Computed values

m-HfO₂(1̄11) with surface hydroxyls present as bridging OH (2.3 nm⁻²) and terminal OH (2.3 nm⁻²), reaction O-[C3H9Si]* + MoCl5 → O-MoCl4* + [C3H9Si]Cl at a full inhibitor layer of (dimethylamino)trimethylsilane (bound by SiMe3(NMe2) + H* → SiC3H9* + C2H7N; 3.1 per nm²), less one molecule per cell,, 1.31 nm² of surface per supercell / r2SCAN+rVV10 (remark: not checked against measurements; other bonds change too; the reference layer relaxed to a lower form) / ΔE_TS (vs. separated reactants): -0.61 eV / E_a from the adsorbed state: 0.79 eV / energy of the adsorbed products relative to the separated reactants: -2.40 eV / energy of the separated products relative to the separated reactants: -2.09 eV